r²SCAN run on Pb3Ti4F18 (R-3) (remark: the magnetic order is undecided) finished: site magnetic moment (max.) = 0.71 μ_B, volume magnetization μ0M = 0.12 T
r²SCAN+D4 run on P4N2H4S5 (P1) finished: ρ = 1.98 g/cm^3, formation energy ΔEcp relative to the most competing phases = 40 meV atom⁻¹
the learned potential PET-MAD, at its own relaxed structure and not DFT's run on Sc5Rh2Cd2Al3 (F-43m) finished: volume after relaxation with a machine learning potential = 20.59 A^3/atom, formation energy ΔEf with structures relaxed and evaluated by a machine-learned interatomic potential = -0.512 eV per atom, energy relative to competing phases from a machine-learning potential at its own optimized geometries = 197 meV atom⁻¹
r²SCAN run on Sr3Ta5O15 (No. 123) finished: ρ = 7.47 g/cm^3, formation energy ΔEcp relative to the most competing phases = 24 meV atom⁻¹, cohesive energy (E_coh) = 7.07 eV per atom, electronic DOS g(EF) = 0.17 per eV per atom
r²SCAN+rVV10 run on B2O3 (No. 4) finished: magnetization M = 0.0 μB per atom
r²SCAN run on Mn2MoO5 (No. 141) finished: site magnetic moment (max.) = 4.08 μ_B, volume magnetization μ0M = 0.00 T, magnetic energy difference ΔE = E_other − EFM (lowest-energy other order) = -80 meV per magnetic atom
r²SCAN run on ThTaO4Cl (C2/m) finished: magnetization M = 0.0 μB per atom
r²SCAN+U run on MgTi2O4 (No. 88) finished: site magnetic moment (max.) = 0.66 μ_B, volume magnetization μ0M = 0.00 T, magnetic energy difference ΔE = E_other − EFM (lowest-energy other order) = -10 meV per magnetic atom
r²SCAN linear response, mean field run on SrCoN (No. 131) finished: linear-response MFA antiferromagnetic transition temperature T_N = 1220 K
r²SCAN run on NaScF4 (No. 13) finished: ρ = 2.95 g/cm^3, cohesive energy (E_coh) = 5.28 eV per atom
r²SCAN run on Na3NiO3 (No. 164) finished: ρ = 3.15 g/cm^3, formation energy ΔEcp relative to the most competing phases = 71 meV atom⁻¹, cohesive energy (E_coh) = 3.66 eV per atom
r²SCAN+U run on Co3O2(BO3) ludwigite finished: degree of spin polarisation of a current flowing in the best direction = 0.0 %, max. AM spin splitting = 0.00 eV, average altermagnetic spin splitting = 0.000 eV, stabilization energy of the best altermagnetic state over the best non-altermagnetic state = -12.3 meV per magnetic atom
r²SCAN+U run on Rb2ZrF6 (P-3m1) finished: ΔHf = -3.7 eV per atom
r²SCAN run on ZnMn2F6 (Pbcn) finished: site magnetic moment (max.) = 4.21 μ_B, volume magnetization μ0M = 0.00 T, magnetic energy difference ΔE = E_other − EFM (lowest-energy other order) = -17 meV per magnetic atom
r²SCAN run on KCrCoP2 (I-4m2) finished: magnetization M = 0.0 μB per atom
r²SCAN run on Eu3Ga2O7 (No. 139) finished: ΔHf = -2.8 eV per atom
spin-polarised G0W0@HSE06 run on CrVO4-type FePO4 finished: height of the lowest empty d state above the conduction band bottom from one-shot GW on top of HSE06 = 0.00 eV
r²SCAN run on MgB4C2N2 (Pmc21) finished: magnetization M = 0.0 μB per atom
HSE06 run on As2O5 (No. 199) finished: ΔHf = -1.0 eV per atom [measured: As2O5 (P212121): formation enthalpy -918 kJ/mol (298 K)]
r²SCAN+U+rVV10 run on KMnO2 (No. 26) finished: site magnetic moment (max.) = 3.32 μ_B, volume magnetization μ0M = 0.00 T, magnetic energy difference ΔE = E_other − EFM (lowest-energy other order) = -49 meV per magnetic atom
r²SCAN linear response run on CsTiCl4 (No. 63) finished: energy width of the spin-wave dispersion from a linear-response (LR) calculation = 54 meV, paramagnetic Curie temperature θp from linear-response theory = -103 K, magnon velocity from linear response = 29.8 km/s
r²SCAN run on CaEr2O4 (Fd-3m) (remark: 4f levels left out) finished: calculated smallest direct gap = 4.84 eV
r²SCAN run on Ti2Co3Sn2 (R-3m) finished: ΔHf = -0.4 eV per atom
r²SCAN run on Co4Si (R-3m) finished: magnetization M = 1.3 μB per atom